DFT results

| Crystal | Space group | Theory | Remark | Enthalpy of formation [eV atom⁻¹] | measured |
|---|---|---|---|---|---|
| Rb2TcCl2Br4 | I4/mmm | SevenNet-l3i5 (machine-learned potential) | - | -1.23 | - |
| La5Se4S | I4/mmm | PET-OMAD-S (machine-learned potential) | - | -1.91 | - |
| MgSc7Rh2Ag6 intermetallic | I4mm | LDA | - | -0.47 | - |
| MnNi3Te3Se | R3m | r2SCAN | - | -0.18 | - |
| ScTi4In5 intermetallic | P4/mmm | r2SCAN | - | -0.31 | - |
| nickel vanadium oxide (Ni2V2O7) | C2/m | PBEsol | - | -1.72 | - |
| Ag2ZnSiO4 | I-4 | r2SCAN | - | -1.63 | - |
| ordered Cs0.25K0.75ScTe2 | Imm2 | PBEsol | - | -1.24 | - |
| Sc6HfZrO2 | Cm | optPBE-vdW | - | -1.24 | - |
| Sr3Co2O4Cl2 | I4/mmm | PBEsol | - | -2.05 | - |
| AgSbS2 | Pnma | PBEsol+D3(BJ) | doubtful: it includes the strain energy of another functional's geometry | -0.23 | AgSbS2 (phase not stated): formation enthalpy = -103 kJ/mol (298 K, EMF) |
| ordered W0.4Mo0.6Se2 | Cm | HSE06+D3(BJ) | doubtful: it includes the strain energy of another functional's geometry | -0.69 | - |